DFT results

Compound & Space group & Case & Functional & Remark & Result \\
\hline
diffusion of the interstitial C along the coincidence interface of RhAl(110) with O-terminated α-quartz SiO2(0001) & - & matched at 10:6 surface cells, rotated by 0°, SiO2 strained by 0.9% and -1.1% & DFT-PBEsol & the same calculation in r2SCAN missed its lab check; an idealized interface; metastable, as the host can rebuild around the defect & E$_{segr}$ vs the same defect in bulk RhAl (<0 = bound) -3.94 eV \\
amorphous mixed oxide of indium, gallium and zinc in the atomic proportions 2:1:2 & - & Ga atom (neighbours O at 1.86, 1.94, 1.95 and 2.01 Å; H at 1.71 Å; nearest metal Zn at 2.87 Å; 1.71 Å from the defect) at an O vacancy holding one H (charge -1; as H on metal; the missing O was bonded to 2 In and 1 Ga; nearest metals Ga at 1.6 Å, In at 1.6 Å, In at 2.8 Å, Ga at 3.2 Å and Zn at 3.5 Å) & DFT-r2SCAN & such values missed their lab check; a learned potential made the glass; it may ionize in a larger cell; metals trap two of the electrons, and in HSE06 such forms are almost never as stable as charge +1 & quadrupole interaction constant C_Q of the ⁷¹Ga nucleus 19.8 MHz; electric field gradient asymmetry parameter 0.16 \\
theta-Al$_2$O$_3$ & - & N substitutional on O (NO), O site with Al coordination number 3 and average bond distance 1.83 Å, supercell moment 1 μB for charge +2, 0 μB for charge +1, metastable atomic arrangement for charge +1 & DD-r²SCAN & - & E(2+/1+) - E$_{VBM}$ 2.91 eV; E$_{CBM}$ - E(2+/1+) 5.74 eV \\
Ag diffusion along the Σ5 (001) twist grain boundary in fcc Cu & - & - & DFT-r2SCAN & this method missed its lab check & energy of the segregated solute minus that at its most stable site in bulk Cu -0.52 eV \\
a bilayer of GaSe-type Ga2SeTe (Te-Ga-Ga-Se from the bottom) on SnSe2 in AbC BccB stacking & - & sites lettered from the bottom, anions in capitals, strained to a common lattice & r²SCAN+rVV10 & not checked against measurements; rough, as the gap is nearly or fully closed & energy relative to AbC AbbA stacking 1.66 meV per unit cell; spacing of the atomic planes bounding the van der Waals gap 3.355 Å; change in electrostatic potential from the bottom vacuum to the top vacuum -120.0 mV; in-plane rigid-layer mode frequency 13.7 cm^-1; layer-breathing phonon frequency with the layers treated as rigid 24.4 cm^-1; electron transfer between the layers (positive when the upper layer gains electrons) -6.77 ×10¹² cm⁻² \\
the reaction Mo(C6H6)2(g) + 2 SiH2I2(g) → MoSi2(s) + 6 C2H2(g) + 2 H2(g) + 4 I(g) & - & - & ωB97M-V with measured sublimation enthalpies and rev-vdW-DF2's formation energy of the solid & this method missed its lab check & enthalpy change of the reaction at 298 K 15.87 eV \\
diamond cubic Si & Fd-3m & S on Si's site next to Sb on Si's site, charge +1, C3v symmetry & HSE06 at r²SCAN's lattice & - & average distance between the defect S and its 3 neighbouring Si atoms in a supercell of 64 lattice sites sampled at a single k-point 2.287 Å \\
protonolysis reaction MoBr$_4$(g) + HCl(g) → MoBr$_3$Cl(g) + HBr(g) & - & - & ωB97X-D3(BJ) & - & Mo-Cl distance (new bond, first product) 2.22 Å; Mo–Cl Mayer bond order in the first product (new bond) 1.13; charge on Mo in the first product from Hirshfeld population analysis 0.52 e; r(H–Br) for the bond formed in the second product 1.42 Å; Mayer bond order (MBO) of the newly formed H–Br bond in the second product 0.99 \\